Simulation summary

Mn2ErSi2 in I4/mmm by r2SCAN meta-GGA -> magnetic moment per atom 1.45 μB/atom
AlB2-type manganese diboride in P6/mmm, shear strain of +1.12% between the [0001] and [11-20] directions by DFT (PBEsol) -> magnetic moment per atom 0.00 μB/atom [measured: unstrained MnB2 (P6/mmm): saturation moment per atom 0.19 μB (per Mn atom, corrected for Mn3B4 impurity)]
AuTiCl6 in P-1 by HSE06+D3(BJ) -> magnetic moment per atom 0.12 μB/atom
Fe7Pd2 in P-31m, same cell size and shape as Co2Fe7 by TM -> magnetic moment per atom 0.69 μB/atom